| crystal | system | functional | average Li–O bond length over 2 bonds to the defect Li [Å] | length of the defect's O-O bond [Å] |
|---|---|---|---|---|
| baddeleyite (ZrO2) | Li substituting for Zr (LiZr), defect charge -1, C1 point symmetry | PBEsol at r²SCAN's lattice | 1.998 | 1.467 |